GaAs, point defect V$_{\mathrm{As}}$, charge 0, spin 1/2, about Cs symmetry, nucleus: As with 4 Ga at 2.45 to 2.49 Å, 2.49 Å from the atom with the most spin / DD-PBE0 on HSE06 geometries (remark: this charge is never the stable one) / arsenic-75 quadrupolar coupling constant C$_Q$: 24.3 MHz / integrated spin magnetization in the atom's Voronoi volume: 0.050 electrons